Calculated properties

| compound | symmetry | theory | misfit strain for the best symmetry-preserving match to SrTiO₃(111) [%] |
|---|---|---|---|
| CrVO3 | P63/mmc | r2SCAN+U | 0.4 |